Calculated properties

CmCl3 in P63/m (+1.2% shear strain between [11-20] and [1-100]) was studied in HSE06 hybrid DFT, where its magnetic moment per atom equals 1.75 μB/atom.